Mg₂PRh₂ (P4/mbm) by GGA-PBEsol (remark: without LO-TO splitting) -> highest optical phonon frequency at Γ 410 1/cm